CoCu10Pt [C2/m, No. 12], pressure: 1.5 GPa by DFT-HSE06 → electronic density of states near the Fermi level (within about 0.4 eV) 0.230 states/eV per atom, spin polarisation of the electronic states near the Fermi level -4.44 %, maximum site-projected spin moment 2.009 μB
NbN [Fm-3m] by TM → electronic density of states near the Fermi level (within about 0.4 eV) 0.452 states/eV per atom
Y2Zn2NiPtGe4 [C222] by HSE03 → electronic density of states near the Fermi level (within about 0.4 eV) 0.190 states/eV per atom, mixing energy relative to YZnNiGe2 and YZnPtGe2 in the I-4m2 structure -5.418 meV/atom
N6Nb5Ta [P-62m, No. 189] by DFT-HSE06 → electronic density of states near the Fermi level (within about 0.4 eV) 0.144 states/eV per atom
HfN6Ta2V3 [P-6m2, No. 187] by DFT-PBEsol → electronic density of states near the Fermi level (within about 0.4 eV) 0.373 states/eV per atom, G_Hill 191.9 GPa, polycrystalline Young's modulus (Hill) 482.3 GPa, C11 608.4 GPa, C12 189.9 GPa, C13 175.1 GPa
SeV2 [P4/nmm, No. 129] by BEEF-vdW → electronic density of states near the Fermi level (within about 0.4 eV) 0.841 states/eV per atom
Ag8Au3Cu [C2/m, No. 12] by DFT-PBEsol → electronic density of states near the Fermi level (within about 0.4 eV) 0.254 states/eV per atom, highest Gamma-point phonon wavenumber of the calculated cell 183.3 cm^-1
Ge3Sb4 [Fd-3m] by DFT-r2SCAN → electronic density of states near the Fermi level (within about 0.4 eV) 0.660 states/eV per atom